Simulation summary

Compound	Symmetry	System	Method	Remark	Result
Si(111), with one H on each top Si atom	-	band of the umbrella of CH3 bonded to Si (3 modes per cell) at the reacting site after the step Si-H* + SiMe3(NMe2) → Si-SiMe3* + HNMe2, 1.2 nm² cell	PBEsol	the product may have lower forms	harmonic wavenumber (intensity-weighted mean) 1198 cm-1
OH-terminated α-cristobalite SiO₂(101) with 4.9 single Si-OH groups per nm²	-	band of the rock of CH3 bonded to N (mixed with the antisymmetric deformation of CH3 bonded to N; the highest in wavenumber of 3 such; 2 modes per cell) at the reacting site after the step O-H* + HfCp(NMe2)3 → O-Hf(C5H5)(NMe2)2* + HNMe2, in-plane cell area of 1.6 nm²	rev-vdW-DF2	such values missed their lab check in r2SCAN+rVV10; the product may have lower forms	harmonic wavenumber (intensity-weighted mean) 1238 cm-1
monoclinic hafnia	-	substitutional phosphorus impurity at the hafnium site, charge +1, C1 symmetry, local vibrational mode: the 3rd highest of 4, mainly a stretch of O-P	HSE06 at r2SCAN's lattice	its lab check passed, but had no case like this	harmonic wavenumber 970 cm-1
NH₂/NH-terminated β-Si₃N₄(0001) (6.0 NH₂ nm⁻², 6.0 NH nm⁻²)	-	band of the antisymmetric N-H stretch of hydrogen-bonded NH2 bonded to Si (one mode per cell) at the reacting site before the step N-MoF5* + N2H4 → N-MoF4(NHNH2)* + HF (earlier: MoF6 binds at N-H and loses F as HF; one surface proton had also moved), in-plane cell area of 1.5 nm²	rev-vdW-DF2	such values missed their lab check in r2SCAN+rVV10	harmonic wavenumber 3468 cm-1
α-Al2O3	R-3c	Hf on Al's site next to interstitial H, charge -1, C1 but nearly C3 symmetry, local vibrational mode: the 3rd highest of 3	r2SCAN	-	harmonic wavenumber 1188 cm-1